First-principles data

Crystal & Symmetry & Case & Functional & Remark & Formation energy [eV] \\
\hline
tetragonal MgZn2S3 & I-4m2, No. 119 & neutral S-site vacancy (V_{S}) (next to 4 Zn), 30-atom supercell, referenced to the pure elements & PET-MAD-S 1.6 (machine-learned potential) & - & 4.15 \\
CaLa2CoBi & P4/mmm & neutral La vacancy, 30-atom cell, from the pure elements & DFT-HSE06 & doubtful: it includes the strain energy of another functional's geometry & 1.66 \\
hexagonal HfTa2Nb3N6 & P-6m2, No. 187 & neutral C interstitial (C_{i}), 48-atom supercell, referenced to the pure elements & DFT-HSE06 & doubtful: it includes the strain energy of another functional's geometry & 5.14 \\
trigonal RbScGeCl6 & P312, No. 149 & neutral Cl-site vacancy (V_{Cl}), 27-atom supercell, referenced to the pure elements & rSCAN & doubtful: it includes the strain energy of another functional's geometry & 3.26 \\